Simulation summary

## β-brass (ZnCu)
r2SCAN+rVV10, for its lowest face results
E_surf: 1.62 J m⁻²
Φ: 4.86 eV

## Rh2Mg2B (space group Immm, #71)
r2SCAN, for its lowest face results
E_surf: 1.20 J m⁻²
Φ: 3.23 eV